Calculated properties

| crystal | symmetry | system | method | remark | result |
|---|---|---|---|---|---|
| adsorbed N2H4 on Mo(110) with preadsorbed NH at 7.1 per nm² | - | 1.12 nm² cell | rev-vdW-DF2 | the layer has a lower arrangement that the search missed; the search may have missed a lower arrangement of the layer | minimum adsorbate–surface N–Mo distance 2.30 Å; N–H bond distance in the adsorbate 1.03 Å; N-N bond length of the adsorbed species 1.46 Å |
| fluorinated monoclinic HfO2(-111) surface at a F coverage of 18.3 nm⁻² | - | ligand transfer F* + HCl → Cl* + HF, which hands Cl to a top Hf atom (originally bonded to 5 F and 3 O), 1.31 nm² cell | rev-vdW-DF2//r2SCAN+rVV10 | not checked against measurements; the ligand ends on another atom; the starting site has a lower form; the surface is metastable, as it has a lower form | ΔE (separated reactants → separated products) 0.45 eV |
| bulk MgCl2 | R-3m | etch reaction MgCl2(s) + HI(g) → MgClI(g) + HCl(g) | rev-vdW-DF2//r2SCAN+rVV10 | only r2SCAN+rVV10 has a lab check's verdict | overall reaction energy per atom removed 2.37 eV |
| dissociative electron attachment to gas-phase Al(CF3)Cl2 yielding Al(CF3)Cl⁻ + Cl | - | - | ωB97M-V//ωB97X-D3(BJ) | not checked against measurements | thermochemical threshold at 0 K 2.55 eV |
| AlF3/α-AlF3(01-12) with one AlF3 unit added | - | reaction Al(acac)* + 2 F* → AlF2(acac)(g) at the added Al atom (originally bonded to 5 F), 1.92 nm² cell | rev-vdW-DF2//r2SCAN+rVV10 | not checked against measurements; a state may be metastable | desorption energy of the volatile etch product 2.44 eV |
| pristine tungsten (100) surface | - | one impact of a neutral 15 eV He atom, incident along the normal, on a line that passes 0.90 Å from W at the top and 1.31 Å from W 1.5 Å below the top, slab at 0 K, depths below the host's highest atom, negative above it | r2SCAN molecular dynamics | one trajectory, not a mean | E_kin of the slab at 13.7 fs 0.40 eV; E_kin of the slab at 16.7 fs 0.51 eV; E_kin of the slab at 22.5 fs 0.63 eV; E_kin of the slab at 28.3 fs 0.79 eV; E_kin of the slab at 36 fs 0.74 eV; E_kin of the slab at 41 fs 0.68 eV |
| MgO | Fm-3m | Au on Mg's site, charge +1, 2 unpaired electrons, no free-carrier scattering, 1e20 defects/cm³ | HSE06 (partly with r2SCAN force constants) + T-matrix and Boltzmann transport | the same calculation in r2SCAN missed its lab check on dopants that give free carriers; the defect's scattering is probably a little low; leaves out scattering by the defect's spin or reorientation | lattice thermal conductivity (T = 300 K, boundary mean free path Λ_b = 20 nm) 16.6 W/m·K; lattice thermal conductivity (T = 300 K, boundary mean free path Λ_b = 100 nm) 24.8 W/m·K; lattice thermal conductivity (T = 300 K, boundary mean free path Λ_b = 1000 nm) 31.1 W/m·K |
| gas-phase electron-impact dissociative ionization CF3CF2CH3 + e⁻ → CF3CF2CH2⁺ (rearranged) + H + 2e⁻ | - | parent molecule: 1,1,1,2,2-pentafluoropropane | CCSD(T)//ωB97X-D3(BJ) | - | thermochemical threshold at 0 K 12.67 eV |
| non-crystalline Al2O3 with 7.2 surface OH groups per square nanometer | - | reaction [C6H6N]* + Ru(tmm)(CO)3 → [C6H6N]Ru(tmm)(CO)2* + CO (Ru(tmm)(CO)3 = tricarbonyl(trimethylenemethane)ruthenium) at a full inhibitor layer of aniline (bound by aniline + OH* → C6H6N* + H2O; 4.5 per nm²), 1.11 nm² cell, gas at 10 Pa | transition-state theory on HSE06-D3(BJ)//r2SCAN+rVV10 | not checked against measurements; from a constrained structure, not a true saddle; one patch of a glass that a learned potential made; the final products' energy is unknown; the slab has a lower form; with estimated vibrations | lg(r_net / s⁻¹) per site, competing pathways excluded, T = 150 °C -84.4; lg(r_net / s⁻¹) per site, competing pathways excluded, T = 250 °C -68.6; lg(r_net / s⁻¹) per site, competing pathways excluded, T = 350 °C -57.8 |
| gaseous S(O)H2⁺ | - | doublet, cation of: dihydridooxosulfur | ωB97X-D3(BJ) | - | ZPE 0.560 eV |
| Ruddlesden-Popper Sr2TiO4 | - | (001) film at +2% biaxial strain, space group I4/mmm, the ideal Ruddlesden-Popper cell's axes a ≤ b, single domain at 0 K and fixed strain | r2SCAN+rVV10 with PBEsol's Born charges and ε∞ | this method missed its lab check; functionals disagree on whether it's polar | smallest principal static dielectric constant ε_s,min 17.2; intermediate principal static dielectric constant 2040; largest eigenvalue of the static dielectric tensor 2040 |
| C at the Ir/TiN coincidence phase boundary with (111) planes facing each other and Ti-terminated TiN | - | one solute atom per 1.02 nm², matched at 16:13 surface cells, rotated by 13.9°, TiN strained by 0.8% and 0.8% | PBEsol | the same calculation in r2SCAN missed its lab check; an idealized interface, with no sites tried inside the TiN; the conductor would break within itself first | Rice-Wang change in work of separation per solute atom, solute on the Ir fracture surface (negative if embrittling) -0.03 eV |
| glassy InGaZnO4 | - | O atom (bonded to 2 In and 1 Ga; to 3 In and 1 Ga without the defect; 1.97 Å from the defect) at interstitial H (charge -1; as a hydroxyl; nearest metals Zn at 2.4 Å, Ga at 2.4 Å, Zn at 2.5 Å, In at 2.7 Å and In at 2.8 Å) | r2SCAN | not checked against measurements; a learned potential made the glass; metals trap two of the electrons, and in HSE06 such forms are almost never as stable as charge +1; without the cell's charged background, about 0.2 eV higher per unit of positive charge; with the core hole its sign may differ | O 1s binding energy shift in the initial-state approximation, relative to the O mean in the pristine film -0.25 eV; initial-state O 1s core-level binding energy shift relative to the same atom in the defect-free structure -0.04 eV |
| first transition state in the aqueous cleavage of the Si-Ge bond of Si(OSiH3)(GeH3)2-GeH3 (a cluster model of SiGe under its native oxide) by HF2⁻ | - | 3 further explicit waters, etchant at 1 mol/L, associative path; at this point: Si-F forms and 2 H transfers | B3LYP-D4/C-PCM | - | r(Si–Ge_leaving) 2.389 Å; imaginary frequency (absolute value) 274 cm^-1; forming Si–F bond distance 2.591 Å; angle of the bond being formed to the leaving-group bond 78 degrees |
| the second intermediate in the aqueous cleavage of the Sn-O bond of Sn(CH3)(OH)2-OSn(OH)2CH3 (a cluster model of a tin-oxo resist) by HF2⁻ with NH4⁺ | - | 3 further explicit waters, etchant at 1 mol/L, its parts already together, a path on which the metal first binds the new group; at this point: with the bond whole and a new group other than water on the metal | ωB97M-V/SMD//B3LYP-D4 | - | Sn-O Wiberg bond order (bond to the leaving group) 0.49; IAO-derived charge of the tin center 1.88 e; IAO atomic charge on the departing O atom -1.02 e |
| reaction Ir(C2H4)2(Cp)* → Ir(C2H4)2* + (Cp)* on Ir(111) | - | - | rev-vdW-DF2 | this method missed its lab check; the path may rise further; only an estimate, as no saddle converged | activation energy from the adsorbed reactant 0.56 eV; energy of the activated complex relative to the reactant in the gas phase -0.51 eV |
| nitrogen-on-oxygen substitutional defect in amorphous indium-gallium-zinc oxide (In:Ga:Zn molar ratio of 1:1:4) | - | at an O site originally bonded to Zn at 1.87 Å, Zn at 1.92 Å, Zn at 1.93 Å, In at 2.24 Å, Fermi level at the conduction band minimum, against ½N2 and ½O2 | DD-PBE0 | a learned potential made the glass; not checked against measurements, and a related check on crystals missed; one site in one model | ΔE_f (charge +1) 5.90 eV; ΔE_f (charge -1) 3.86 eV |
| the reaction HCOOH* + I* → HCOO* + HI* on Cu(111) | - | - | r2SCAN+rVV10//rev-vdW-DF2 | not checked against measurements | ΔE of reaction with adsorbates at infinite separation 1.32 eV |
| an extra Zn atom in hydrogenated amorphous silicon carbide (SiC:H) with 42% H | - | charge 0, mean over cells | DD-PBE0 on r2SCAN geometries | not checked against measurements; the glass is a bond-switching model | energy barrier to migrate 10 Å from the most stable site 2.25 eV |
| transition state of the gas-phase protolysis Pt(CH3)3Cp + CH3OH → Pt(CH3O)(CH3)2Cp + CH4 | - | singlet path | ωB97X-D3(BJ) | - | imaginary frequency ν‡ (absolute value) 1301 cm^-1; q_Hirshfeld (first reactant fragment) 0.20 e |
| Si(110), with one H on each top Si atom | - | etch step (*Si)(*SiH)2SiH + HBr(g) → (*Si)(*SiH)SiHBr + *SiH2 (HBr breaking the Si-Si chain bond), 1.25 nm² cell | transition-state theory on HSE06-D3(BJ)//r2SCAN+rVV10 with a ωB97M-V cluster correction | r2SCAN+rVV10 missed its lab check on barriers | log10 reaction rate (s⁻¹ per free site, from gas, 1 Torr, 25 °C) -24.4; log10 reaction rate (s⁻¹ per free site, from gas, 1 Torr, 250 °C) -12.6; log10 reaction rate (s⁻¹ per free site, from gas, 1 Torr, 600 °C) -6.1; log₁₀ of the surface reaction rate constant k (s⁻¹) from the adsorbed state at 25 °C -17.2 |
| adsorbed S atom (S_ad) on free-standing monolayer 1T-ZrS2 | - | - | r2SCAN+rVV10+SOC | such values missed their lab check | (0/2+) transition level above the valence band -0.04 eV; (0/2+) transition level below the conduction band 1.54 eV; defect level ε(+2/0) with respect to the vacuum level -6.80 eV; (2-/0) transition level above the valence band 1.57 eV; (2-/0) transition level below the conduction band -0.08 eV; defect level ε(0/-2) with respect to the vacuum level -5.19 eV |
| MFM capacitor at 0 V (ferroelectric: tetragonal P4mm PbTiO3 (001), both electrodes: Cr (001)) | - | 17 cation planes thick, ending in PbO, bcc Cr strained to fit the film, abrupt single-domain model, at the interface that the polarization points away from | r2SCAN+rVV10 | not checked against measurements | height of the first electrode layer above the film's outermost cations 2.50 Å; Δz_buckling (first electrode layer) 0.39 Å; Bader charge summed over the near half of the electrode, per interface area 3.38 e/nm²; average atoms-in-molecules (AIM) charge q(O) of the film's outermost oxygen -1.16 e; max. height of film O above the film's terminating cation layer 0.60 Å |
| cubic ZrN | No. 225 | unsupported 0.66-nm-thick nanosheet with (111) faces, made, 5 atomic layers, both faces Zr-terminated, 300 K, current along [10-1], by projection on atomic spheres | r2SCAN | magnetic here, unlike the bulk, perhaps spuriously | ballistic conductance projected onto layer 1 from the top (Zr), normalised to the total 38.5 %; ballistic conductance projected onto layer 2 from the top (N), normalised to the total 4.7 %; ballistic conductance projected onto layer 3 from the top (Zr), normalised to the total 13.7 % |